* ScSe in P63/mmc, spin-orbit: if heavy: anisotropic Eliashberg theory in r²SCAN anisotropic Eliashberg T_c (r2SCAN, with any spin-orbit correction) 0.1 K
* trigonal As1 S1 Sc1 in P3m1, no. 156, spin-orbit: if heavy: anisotropic Eliashberg theory in r²SCAN anisotropic Eliashberg T_c (r2SCAN, with any spin-orbit correction) 2.9 K